First-principles data

| compound | case | theory | remark | result |
|---|---|---|---|---|
| bare amorphous HfO2 plus 2.5 HF/nm² | recoil ejection of OH from the surface, kick along the outward normal to the group OH as a whole, which has 3 O-Hf bonds to the surface and whose O lies 1.76 Å below the highest atom, 1.19 nm² cell at 0 K, one trajectory after a recoil of 8.592 eV | r2SCAN molecular dynamics | a learned potential made the glass | gain in potential energy (at 62.18 fs) 6.31 eV; gain in potential energy (at 76.51 fs) 6.45 eV |
| pristine Cu(111) | one impact of a neutral 25 eV Xe atom, incident along the normal, on a line that passes 0.71 Å from Cu at the top and 1.90 Å from Cu at the top, slab at 0 K, depths below the host's highest atom, negative above it | r2SCAN molecular dynamics | one trajectory, not a mean | gain in potential energy (at 60 fs) 7.94 eV; gain in potential energy (at 100.9 fs) 14.54 eV; gain in potential energy (at 230.2 fs) 11.01 eV; gain in potential energy (at 334.4 fs) 5.21 eV; gain in potential energy (at 391.3 fs) 5.61 eV; gain in potential energy (at 478.9 fs) 5.44 eV |
| Si(111) with an on-top H monolayer (one per top Si) plus an additional 3.5 HCl per nm² | recoil ejection of SiH3 from the surface, kick along the outward normal to the group SiH3 as a whole, which has 1 Si-Si bond to the surface and whose Si lies 0.89 Å below the highest atom, 1.15 nm² cell at 0 K, one trajectory after a recoil of 3.985 eV | r2SCAN molecular dynamics | - | gain in potential energy (at 10.48 fs) 0.67 eV; gain in potential energy (at 23.16 fs) 1.60 eV; gain in potential energy (at 38.56 fs) 2.34 eV; gain in potential energy (at 60.56 fs) 2.99 eV; gain in potential energy (at 91.36 fs) 3.57 eV |
| initially bare W(110), then modified (added H: 1.2 per nm²) | recoil ejection of H from the surface, kick along the outward normal to the H atom, which has 3 H-W bonds to the surface and is outermost, 0.85 nm² cell at 0 K, one trajectory after a recoil of 3.276 eV | r2SCAN molecular dynamics | - | gain in potential energy (at 2.21 fs) 0.54 eV; gain in potential energy (at 4.79 fs) 1.56 eV; gain in potential energy (at 8.27 fs) 2.51 eV; gain in potential energy (at 12.52 fs) 2.86 eV; gain in potential energy (at 19.65 fs) 3.05 eV |
| pristine Mo(110) | one impact of a neutral 50 eV Ar atom, incident at 75° from the normal, on a line that passes 1.79 Å from Mo at the top and 1.24 Å from Mo at the top, slab at 0 K, depths below the host's highest atom, negative above it | r2SCAN molecular dynamics | one trajectory, not a mean | gain in potential energy (at 205.2 fs) 0.28 eV |
| initially bare TiN(100), after adding 8.4 Cl per nm² | one impact of a neutral 25 eV Ar atom, incident along the normal, on a line that passes 1.36 Å from Cl 2.2 Å above the top and 1.01 Å from N 0.3 Å below the top, slab at 0 K, depths below the host's highest atom, negative above it | r2SCAN molecular dynamics | one trajectory, not a mean | gain in potential energy (at 1.2 fs) -0.03 eV; gain in potential energy (at 7.1 fs) 0.05 eV; gain in potential energy (at 13 fs) 0.74 eV; gain in potential energy (at 19.2 fs) 3.51 eV; gain in potential energy (at 25.9 fs) 6.10 eV; gain in potential energy (at 33.3 fs) 4.46 eV |
| initially bare α-Al2O3(0001), then modified (added HF: 0.7 per nm²) | recoil ejection of F from the surface, kick along the outward normal to the F atom, which has 1 F-Al bond to the surface and is outermost, 1.37 nm² cell at 0 K, one trajectory after a recoil of 8.389 eV | r2SCAN molecular dynamics | the fragment may still share charge with the slab where its flight was stopped | gain in potential energy (at 6.05 fs) 1.61 eV; gain in potential energy (at 13.03 fs) 3.37 eV; gain in potential energy (at 19.8 fs) 4.48 eV; gain in potential energy (at 28.77 fs) 5.47 eV; gain in potential energy (at 39.27 fs) 6.00 eV |
| α-cristobalite SiO2(101) bearing 4.9 F per nm², subsequently dosed with 3.7 HF per nm² | recoil ejection of OSiF2(OH) from the surface, kick along the outward normal to the group OSiF2(OH) as a whole, which has 1 O-Si bond to the surface and whose O lies 2.60 Å below the highest atom, 1.63 nm² cell at 0 K, one trajectory after a recoil of 12.48 eV | r2SCAN molecular dynamics | - | gain in potential energy (at 11.8 fs) 1.47 eV; gain in potential energy (at 22.3 fs) 3.08 eV; gain in potential energy (at 36.19 fs) 5.44 eV; gain in potential energy (at 53.39 fs) 8.20 eV; gain in potential energy (at 80.6 fs) 8.77 eV; gain in potential energy (at 116.47 fs) 8.82 eV |
| H/Si0.5Ge0.5(100)-(2×1) (1 H per dimer atom) + HF (4.9 nm⁻²) | recoil ejection of SiF3 from the surface, kick along the outward normal to the group SiF3 as a whole, which has 1 Si-Ge bond to the surface and whose Si lies 1.44 Å below the highest atom, 1.22 nm² cell at 0 K, one trajectory after a recoil of 4.797 eV | r2SCAN molecular dynamics | may be off, as the trajectory didn't conserve energy well | gain in potential energy (at 16.3 fs) 0.21 eV; gain in potential energy (at 31.3 fs) 0.62 eV; gain in potential energy (at 49.3 fs) 1.05 eV; gain in potential energy (at 68.8 fs) 1.35 eV; gain in potential energy (at 92.8 fs) 1.58 eV; gain in potential energy (at 124.3 fs) 2.07 eV |
| freestanding 1LG | one impact of a neutral 25 eV Ar atom, incident along the normal, aimed at a point 0.1 Å from the middle of the widest gap between the top atoms, on a line that passes 1.32 Å from C at the top and 1.36 Å from C at the top, slab at 0 K, depths below the host's highest atom, negative above it | r2SCAN molecular dynamics | one trajectory, not a mean | gain in potential energy (at 71.4 fs) 9.71 eV; gain in potential energy (at 113 fs) 11.08 eV |
| monolayer of MoS2, then modified (added O: 5.7 per nm²) | recoil ejection of S from the surface, kick along the outward normal to the S atom, which has 2 S-Mo and 1 S-S bonds to the surface and lies 4.55 Å below the highest atom, 1.40 nm² cell at 0 K, one trajectory after a recoil of 6.802 eV | r2SCAN molecular dynamics | - | gain in potential energy (at 8.56 fs) 1.15 eV; gain in potential energy (at 18.58 fs) 2.89 eV; gain in potential energy (at 28.56 fs) 3.86 eV; gain in potential energy (at 42.61 fs) 4.48 eV; gain in potential energy (at 58.8 fs) 4.72 eV; gain in potential energy (at 76.29 fs) 4.63 eV |
| GaN(0001), with three Cl for every four top Ga atoms | one impact of a neutral 50 eV Ar atom, incident along the normal, aimed at a point 0.1 Å from the highest atom, which is Cl, on a line that passes 0.13 Å from Cl 2.1 Å above the top and 0.40 Å from Ga at the top, slab at 0 K, depths below the host's highest atom, negative above it | r2SCAN molecular dynamics | one trajectory, not a mean | gain in potential energy (at 453.4 fs) 20.08 eV |
| bare CoSi2(111), ending in a Si-Co-Si trilayer | recoil ejection of Si from the surface, kick along the outward normal to the Si atom, which has 3 Si-Si and 3 Si-Co bonds to the surface and is outermost, 1.10 nm² cell at 0 K, one trajectory after a recoil of 6.962 eV | r2SCAN molecular dynamics | - | gain in potential energy (at 89.27 fs) 6.27 eV; gain in potential energy (at 121.07 fs) 6.59 eV |
| surface-fluorinated bixbyite In2O3(111), 3.4 bridging F nm⁻² | recoil ejection of O from the surface, kick along the outward normal to the O atom, which has 4 O-In bonds to the surface and lies 1.83 Å below the highest atom, 1.78 nm² cell at 0 K, one trajectory after a recoil of 8.18 eV | r2SCAN molecular dynamics | - | gain in potential energy (at 62.97 fs) 6.37 eV; gain in potential energy (at 79.06 fs) 6.54 eV |
| Ge(100)-(2×1), with one Cl on each dimer atom | one impact of a neutral 25 eV Ar atom, incident along the normal, on a line that passes 0.90 Å from Cl 2.0 Å above the top and 0.65 Å from Ge at the top, slab at 0 K, depths below the host's highest atom, negative above it | r2SCAN molecular dynamics | one trajectory, not a mean | gain in potential energy (at 1.2 fs) -0.01 eV; gain in potential energy (at 7.1 fs) 0.06 eV; gain in potential energy (at 13 fs) 0.89 eV; gain in potential energy (at 19.3 fs) 5.27 eV; gain in potential energy (at 25.1 fs) 10.24 eV; gain in potential energy (at 26.9 fs) 9.94 eV |
| surface obtained by adding 13.3 O atoms per nm² to bare Al(110) | recoil ejection of O from the surface, kick along the outward normal to the O atom, which has 2 O-Al bonds to the surface and is outermost, 0.90 nm² cell at 0 K, one trajectory after a recoil of 10.72 eV | r2SCAN molecular dynamics | - | gain in potential energy (at 4.86 fs) 1.64 eV; gain in potential energy (at 10.49 fs) 4.78 eV; gain in potential energy (at 16.59 fs) 7.05 eV; gain in potential energy (at 26.66 fs) 8.28 eV; gain in potential energy (at 39.33 fs) 9.04 eV; gain in potential energy (at 54.89 fs) 9.23 eV |